Computed values

| Crystal | System | Method | Remark | Result |
|---|---|---|---|---|
| wurtzite AlN with 8.33% Sr and 8.33% Si on the cation sublattice | stress-free, one quasi-random Al40Sr4Si4N48 cell | r²SCAN+rVV10 | - | mean bond length of Sr 2.344 Å |
| 8-formula-unit SrZrO<sub>3</sub> perovskite supercell with 1 In substituted for Zr and 1 F for O | lowest arrangement found, stress-free, space group P1 | r²SCAN+rVV10 | not checked against measurements | mean bond length of Sr 2.657 Å; shortest bond of Sr 2.472 Å; effective coordination number of Sr 7.6; largest displacement of Sr from its ideal site 0.22 Å; mean bond length of Zr 2.095 Å; shortest bond of Zr 1.955 Å |
| Ruddlesden-Popper Sr<sub>4</sub>Ti<sub>3</sub>O<sub>10</sub> with Sr-site Pb substitution (x = 1/2 per formula unit) | stress-free, space group P1 | r²SCAN+rVV10 | not checked against measurements | mean bond length of Sr 2.713 Å; shortest bond of Sr 2.491 Å; effective coordination number of Sr 10.5; largest displacement of Sr from its ideal site 0.05 Å; mean bond length of Pb 2.606 Å; shortest bond of Pb 2.443 Å |
| tetragonal (P42/nmc) Hf0.5Zr0.5O2 with Sr on 3.12% of the cation sites and compensating vacancies on 1.56% of the O sites | clamped to the polar phase's (001) plane at -1% biaxial strain, in its own lowest orientation, one quasi-random Zr16Hf15SrO63 cell | r²SCAN+rVV10 | - | mean bond length of Sr 2.438 Å |
| (La, Sc) co-doped Ruddlesden-Popper Sr<sub>5</sub>Ti<sub>4</sub>O<sub>13</sub> (1 La on Sr sites and 1 Sc on Ti sites per 2 formula units) | lowest arrangement found, stress-free, space group P1 | r²SCAN+rVV10 | not checked against measurements | mean bond length of Sr 2.701 Å; shortest bond of Sr 2.457 Å; effective coordination number of Sr 9.9; largest displacement of Sr from its ideal site 0.07 Å; mean bond length of La 2.645 Å; shortest bond of La 2.413 Å |
| perovskite SrHfO<sub>3</sub> supercell of 8 formula units with 2 Hf replaced by Er and 1 O removed | lowest arrangement found, stress-free, space group Pm | r²SCAN+rVV10 | not checked against measurements | mean bond length of Sr 2.667 Å; shortest bond of Sr 2.430 Å; effective coordination number of Sr 7.5; largest displacement of Sr from its ideal site 0.28 Å; mean bond length of Hf 2.084 Å; shortest bond of Hf 2.064 Å |